Simulation summary

1. palladium telluride PdTe5 in P2/m: r2SCAN+rVV10 energy cost of the most favourable interchange of two atoms of different species 0.70 eV